Cs3SbSe3 (space group P2_13, No. 198); r2SCAN+rVV10 shifted to the HSE06 gap; direct optical absorption onset E_onset at 10 μm⁻¹: 3.13 eV; linear absorption coefficient (direct transitions, 589 nm): 0.00 per μm; ideal solar conversion efficiency of a 0.5 micron thick PV cell without phonon-assisted absorption: 3.4 %
MoNd2Te4O14 (space group P-1, No. 2); r2SCAN; n(Te 5p) per atom summed over filled states: 1.9; DOS-weighted average of E − E_VBM over occupied Te 5p states: -4.10 eV; n(O 2p) per atom summed over filled states: 4.9; DOS-weighted average of E − E_VBM over occupied O 2p states: -2.43 eV
Y3Bi2Te (space group P-3m1); r2SCAN+rVV10; real part of the dielectric function at 633 nm: 11; imaginary part of the dielectric constant at a wavelength of 633 nm: 8.4
PuIn2MnO8 (space group Cmmm, No. 65); r2SCAN; me* along c: 1.4 m₀; electron effective mass along [100]: 1.8 m₀; electron effective mass me* along the b direction: 3.7 m₀
C20H12CuN2O4 (space group C2/c, No. 15); r2SCAN+rVV10; site-resolved magnetic moment (N): 0.05 μB; site-resolved magnetic moment (Cu): 0.64 μB
KCsTeO3 (space group P-3m1, No. 164); r2SCAN; cell volume per atom: 22.6 Å³ per atom
AlNbTi (space group P6_3/mmc, No. 194); r2SCAN; absorptive part of the interband relative permittivity at 0.5 eV: 62; absorptive part of the interband relative permittivity at 0.75 eV: 50; absorptive part of the interband relative permittivity at 1 eV: 39; absorptive part of the interband relative permittivity at 1.25 eV: 33; absorptive part of the interband relative permittivity at 1.5 eV: 33; absorptive part of the interband relative permittivity at 2 eV: 25
CaSbTe2F (space group P4/nmm, No. 129); r2SCAN+rVV10; density of states at the Fermi level: 0.019 per eV per atom
OsMg2RaH8 (space group P4_2/mmc, No. 131); r2SCAN; minimum osmium–hydrogen bond distance d_min: 1.69 Å; minimum magnesium–hydrogen bond distance d_min: 1.96 Å; minimum radium–hydrogen bond distance d_min: 2.72 Å
InCo2Ti3 (space group P4/mmm, No. 123); r2SCAN; absorptive part of the interband relative permittivity at 0.5 eV: 104; absorptive part of the interband relative permittivity at 0.75 eV: 62; absorptive part of the interband relative permittivity at 1 eV: 29; absorptive part of the interband relative permittivity at 1.25 eV: 19; absorptive part of the interband relative permittivity at 1.5 eV: 18; absorptive part of the interband relative permittivity at 2 eV: 19
Cr2In2MnS6 (space group C2/m, No. 12); r2SCAN; largest sphere-integrated spin magnetic moment: 4.21 μB
Zn2MgBa2 (space group C2/c, No. 15); r2SCAN; electric field gradient (EFG) Vzz at barium nuclei: 6.68 ×10²¹ V/m²; EFG asymmetry parameter η at the Ba site: 0.38; Ba quadrupolar coupling constant CQ (absolute value): 38.1 MHz; highest nuclear quadrupole resonance frequency of barium: 19.5 MHz; electric field gradient (EFG) Vzz at magnesium nuclei: 0.45 ×10²¹ V/m²; EFG asymmetry parameter η at the Mg site: 0.81